DFT results

## non-crystalline InGaZnO<sub>4</sub> formed by cooling at 270 kelvin per picosecond, 10 non-hydroxyl O atoms (those within 4 Å of the defect) at interstitial H (charge +1; as a hydroxyl; nearest metals Ga at 2.6 Å, Zn at 2.7 Å, In at 2.7 Å, In at 3.0 Å and In at 3.0 Å)
DFT-r2SCAN results
remark: not checked against measurements; a learned potential made the glass; includes a lasting rearrangement of the glass; without the cell's charged background, about 0.2 eV higher per unit of positive charge
mean initial-state chemical shift in O 1s binding energy with respect to the same sites in the defect-free host: -0.10 eV

## amorphous SiO<sub>2</sub> surface at a coverage of 4.1 F atoms per nm², Cl atom (in Cl3MoO; bonded to Mo; one of 3 alike) of reacted MoOCl4 (split into Cl3MoO (on O) and Cl (on Si)), coverage 0.69 per nm²
r²SCAN ΔSCF on r²SCAN+rVV10 geometries results
remark: its lab check passed, but had no case like this; one small patch, and a learned potential made the glass; the surface is metastable, as it has a lower form; other products may be lower
BE(Cl 2p3/2) relative to E<sub>vac</sub> of the surface prior to adsorption (single-line experimental calibration): 205.23 eV